Simulation summary

compound, system, functional, remark, result
bare (101̄0) surface of wurtzite ZnO, "recoil ejection of Zn from the surface, initial kinetic energy 9.671 eV on the Zn atom 0.34 Å beneath the highest atom (Zn-O bonds to the surface: 3), velocity 25° from the outward normal at a random open azimuth, 1.34 nm² cell, 0 K, one trajectory", r2SCAN molecular dynamics, -, upward displacement of the Zn atom at 11.55 fs 0.55 angstrom; upward displacement of the Zn atom at 22.68 fs 1.04 angstrom; upward displacement of the Zn atom at 35.76 fs 1.53 angstrom; upward displacement of the Zn atom at 51.78 fs 2.01 angstrom; upward displacement of the Zn atom at 72.76 fs 2.51 angstrom; upward displacement of the Zn atom at 102.76 fs 3.01 angstrom
Br-for-OH exchanged (3.4 nm⁻²) reconstructed amorphous InGaZnO₄ with OH, "recoil ejection of Zn from the surface, θ = 0° kick along the outward normal to Zn, 13.34 eV, anchored by 3 Zn-O and 1 Zn-Br bonds, 1.80 Å below the highest atom, 1.16 nm² cell, 0 K, single trajectory", r2SCAN molecular dynamics, a learned potential made the glass, upward displacement of the Zn atom at 73.02 fs 3.53 angstrom; upward displacement of the Zn atom at 89.52 fs 4.04 angstrom; upward displacement of the Zn atom at 109.02 fs 4.53 angstrom; upward displacement of the Zn atom at 136.02 fs 5.02 angstrom; upward displacement of the Zn atom at 175.02 fs 5.52 angstrom; upward displacement of the Zn atom at 235.02 fs 6.01 angstrom